the gas-phase reaction Ti(CH3)Cl3 + H2O2 → Ti(CH3)(OOH)Cl2 + HCl was studied in ωB97X-D3(BJ), where its Ti-O distance (new bond in the first product) equals 1.85 Å, its Ti-O Mayer bond order (new bond in the first product) equals 1.27, its Hirshfeld charge on the Ti in the first product equals 0.47 e, its H-Cl distance (new bond in the second product) equals 1.28 Å and its H-Cl Mayer bond order (new bond in the second product) equals 0.99.

the gas-phase dissociative ionization e⁻ + MgCl(NEtMe) → MgCl⁺ + NEtMe + 2 e⁻ was studied in ωB97M-V//ωB97X-D3(BJ) (remark: not checked against measurements), where its thermochemical threshold energy at 0 K equals 10.59 eV.

Within RPBE//rev-vdW-DF2, chlorine transfer to the surface (SiHCl3* → SiHCl2* + Cl*) on Si-terminated C54-TiSi2(111) with an initial F adatom density of 13.2 nm⁻² (periodic surface cell of 1.36 square nanometres) (remark: the surface itself rearranges; the layer rearranges into a lower form than its reference; counts from the reactant's rearranged layer; the search may have missed a lower arrangement of the layer; may include a further rebuilding of the surface; the layer is metastable; further bonds break past the saddle; the reactant is unbound in this method, so this means little) is found to have an activation barrier from the adsorbed reactant of 3.18 eV.

Within r²SCAN, an O atom (bonded to 1 In and 2 Ga; 3.54 Å from the defect) at interstitial H (charge -1; as a hydroxyl; nearest metals Ga at 2.5 Å, Ga at 2.6 Å, Ga at 2.8 Å, Ga at 3.0 Å and Ga at 3.2 Å) in amorphous In-Ga oxide (In:Ga = 1:5) (remark: not checked against measurements; a learned potential made the glass; metals trap two of the electrons, and in HSE06 such forms are almost never as stable as charge +1; includes a lasting rearrangement of the glass; without the cell's charged background, about 0.2 eV higher per unit of positive charge; with the core hole its sign may differ) is found to have an initial-state O 1s binding-energy shift (relative to its element's mean in the defect-free film) of 0.33 eV and an initial-state O 1s binding-energy shift (relative to the same atom without the defect) of -0.37 eV.

Within ωB97M-V//r2SCAN+rVV10, adsorption of CF2 on fluorinated wurtzite ZnO(0001) carrying 5.6 bridging F per square nanometre (0.92 intact molecules per nm²) (remark: not checked against measurements; the slab has an unscreened polarization field; a bond of the surface opens) is found to have an adsorption energy (negative if bound) of -1.95 eV.

Within r²SCAN, a Si dangling bond (backed by one Ge, one O and one Si) near the interface of HfO2/SiO2 on Si0.5Ge0.5(001) strained to Si (0.4 Å into the Si0.5Ge0.5 from interface 4, the lower (001) face of Si0.5Ge0.5 against SiO2, total charge -1, reaction: Si-H + H in a bond of the channel → bare Si + H2) (remark: one path at one site in one model; the bonds that change differ from those named; only H's modes are counted; the same calculation in HSE06 missed its lab check) is found to have a zero-point correction to the forward barrier (with hydrogen) of -0.121 eV, a zero-point correction to the forward barrier (with deuterium) of -0.086 eV, a zero-point correction to the reverse barrier (with hydrogen) of -0.046 eV, a zero-point correction to the reverse barrier (with deuterium) of -0.033 eV, a zero-point correction to the reaction energy (with hydrogen) of -0.075 eV and a zero-point correction to the reaction energy (with deuterium) of -0.053 eV.

The V_{N}-Li_{Al} complex in AlN (charge -2, spin 1/2, about Cs symmetry, nucleus: Al with 3 N at 1.92 to 1.96 Å, 2.99 Å from the atom with the most spin, mean of 2 alike) was studied in HSE, where its net spin on the atom (in its Voronoi cell) equals 0.154 electrons, its net s spin on the atom (in its PAW sphere) equals 0.009 electrons, its net p spin on the atom (in its PAW sphere) equals 0.026 electrons and its net d spin on the atom (in its PAW sphere) equals 0.015 electrons.

Within LAK on r2SCAN geometries, an O atom (bonded to 2 Ga and 1 Zn; 3.94 Å from the defect) at an O vacancy (charge 0; the missing O was bonded to 1 In and 2 Ga; nearest metals In at 1.2 Å, Ga at 1.6 Å, Ga at 3.2 Å, Ga at 3.3 Å and Ga at 3.4 Å) in amorphous 1:4:1 indium-gallium-zinc oxide (remark: such values missed their lab check; a learned potential made the glass; includes a lasting rearrangement of the glass) is found to have a quadrupole coupling C_Q of ¹⁷O of -4.98 MHz.

The band of the Si-H stretch of SiH bonded to three Si (5 modes per cell) at the reacting site before the step Si-H* + Hf(MeCp)2Me(OMe) → Si-Hf(MeCp)2(OMe)* + CH4 on H/Si(100)-(2×1) at 1 ML coverage (one H on each dimerized Si) (slab model with a cell area of 1.2 nm²) was studied in r2SCAN+rVV10, where its mean length of the stretching bonds equals 1.493 Å and its Cartesian force constant between the bond's two atoms (along the bond) equals 16.1 eV/Å².

the reaction SiH2OC(CH3)(CHC(CH3)(O))* → acac* + SiH2* on Ir(100) (acac: acetylacetonate) was studied in r2SCAN+rVV10//rev-vdW-DF2 (remark: not checked against measurements), where its reaction energy (each species adsorbed separately) equals 0.00 eV.

The Sn_{Hf}-Ca_{Hf} complex in monoclinic HfO2 (charge -1, spin 1/2, about C1 symmetry, nucleus: Hf with 7 O at 2.04 to 2.21 Å, 3.14 Å from the atom with the most spin) was studied in DD-PBE0 on HSE06 geometries (remark: this charge is never the stable one; the isotropic part lacks core polarization), where its isotropic ¹⁷⁷Hf hyperfine coupling a equals -8.56 MHz and its axial ¹⁷⁷Hf hyperfine coupling b (A∥ = a + 2b) equals -0.42 MHz.

Within HSE06 on r2SCAN geometries, an O atom (bonded to 4 In; 2.28 Å from the defect) at an O vacancy (charge +2; the missing O was bonded to 4 In; nearest metals In at 2.1 Å, In at 2.2 Å, In at 2.4 Å, In at 2.6 Å and In at 3.5 Å) in amorphous In-Ga oxide (In:Ga = 3:1) (remark: such values missed their lab check; a learned potential made the glass; the structure isn't a minimum in HSE06) is found to have a quadrupole coupling C_Q of ¹⁷O of 3.33 MHz.